Simulation summary

r2SCAN meta-GGA run on orthorhombic SnAl2Pt2RhY3 [Amm2] finished: ρλ product along the least favorable axis = 23.7 ×10⁻¹⁶ Ω m²
r2SCAN meta-GGA run on hexagonal SnPd2La [P6_3/mmc] finished: ρλ product along the least favorable axis = 15.0 ×10⁻¹⁶ Ω m²
r2SCAN meta-GGA run on tetragonal In5Cu [P4/mmm] finished: ρλ product along the least favorable axis = 8.81 ×10⁻¹⁶ Ω m²
r2SCAN meta-GGA run on tetragonal Ir5W4Mg [P4/mmm] finished: ρλ product along the least favorable axis = 16.1 ×10⁻¹⁶ Ω m²
r2SCAN meta-GGA run on ScAg2In [P63/mmc] finished: ρλ product along the least favorable axis = 18.7 ×10⁻¹⁶ Ω m²
r2SCAN meta-GGA run on orthorhombic SnAu2P2 [Cmcm] finished: ρλ product along the least favorable axis = 17.8 ×10⁻¹⁶ Ω m²
r2SCAN meta-GGA run on rhombohedral Pd6Ba2SiAs [R-3m] finished: ρλ product along the least favorable axis = 32.0 ×10⁻¹⁶ Ω m²
r2SCAN meta-GGA run on Ca2Mg3Ga2 [C2/m] finished: ρλ product along the least favorable axis = 36.9 ×10⁻¹⁶ Ω m²
r2SCAN meta-GGA run on TaCrSi [P-62m] finished: ρλ product along the least favorable axis = 43.7 ×10⁻¹⁶ Ω m²
r2SCAN meta-GGA run on tetragonal MnCr4Ta5 [P4/mmm] finished: ρλ product along the least favorable axis = 20.7 ×10⁻¹⁶ Ω m²
r2SCAN meta-GGA run on hexagonal Ir3UB2 [P6/mmm] finished: ρλ product along the least favorable axis = 48.6 ×10⁻¹⁶ Ω m²
r2SCAN meta-GGA run on YMg3Zn [P21/m] finished: ρλ product along the least favorable axis = 27.7 ×10⁻¹⁶ Ω m²